At the r2SCAN shifted to the HSE06 gap level, ZnSe2O5 in C2/c shows an onset of direct absorption at 1 per μm of 4.81 eV, a theoretical onset above band gap of 0.33 eV, an onset of direct absorption at 10 per μm of 4.88 eV, a direct absorption at 589 nm of 0.00 per μm and an efficiency of an ideal solar cell 0.5 μm thick by direct absorption of 0.0 %.
At the r2SCAN+rVV10 level, recoil-free γ-ray resonance absorption by iron-57 in C12H16Fe2N4O2S2 in Cc shows a mean isomer shift against α-iron of -0.16 mm/s.
At the r2SCAN level, Sr2La4Mg2RuO12 in I4/mmm shows an electrons per atom (filled shells, La 5d) of 1.2, a band centre from the Fermi level (filled shells, La 5d) of -3.08 eV, an electrons per atom (filled shells, La 4f) of 0.2, a band centre from the Fermi level (filled shells, La 4f) of -2.30 eV, an electrons per atom (filled shells, Ru 4d) of 5.9 and a band centre from the Fermi level (filled shells, Ru 4d) of -3.96 eV.
At the r2SCAN level, TaV2W3 in P4/mmm shows a reflectance (450 nm) of 54 %, a reflectance (550 nm) of 54 %, a reflectance (633 nm) of 57 % and a reflectance (650 nm) of 58 %.
At the r2SCAN level, FePt3Zn2 in P4/mmm shows a volume of 14.2 Å³/atom.
At the r2SCAN+rVV10 level, CeSiI in P-3m1 shows a states at the Fermi level of 0.39 per eV per atom.
At the r2SCAN with spin–orbit coupling level, Fr2KGdAt6 in Fm-3m shows an orbital moments (spins along a, Gd) of 0.059 μB.
At the r2SCAN level, Ti8NiAg3 in P4/mmm shows an elastic constant (C11) of 217 GPa, an elastic constant (C12) of 55.3 GPa, an elastic constant (C13) of 111 GPa, an elastic constant (C33) of 154 GPa, an elastic constant (C44) of 81.4 GPa and an elastic constant (C66) of 39.3 GPa.
At the r2SCAN level, recoil-free γ-ray resonance absorption by tin-119 in ScNi2Sn in P6_3/mmc shows an isomer shift against CaSnO3 or SnO2 (Sn) of 1.54 mm/s, a quadrupole splitting (Sn) of -1.65 mm/s, a field gradient Vzz (Sn) of 19.9 ×10²¹ V/m² and a field gradient's asymmetry (Sn) of 0.00.
At the r2SCAN level, Ca3Ag4Al7 in C2/m shows a nearest neighbours (Ag–Al) of 2.64 Å and a nearest neighbours (Ca–Ag) of 3.09 Å.
According to r2SCAN+U shifted to the HSE06 gap, K3FeO3 in C2/m has a refractive index at 589 nm (at 33° from c) of 1.70, a refractive index at 589 nm (along b) of 1.78 and a refractive index at 589 nm (at 45° from a) of 1.81.
According to r2SCAN, PbPdIO6 in C2 has a distance to the next valence band of its spin of 0.90 eV.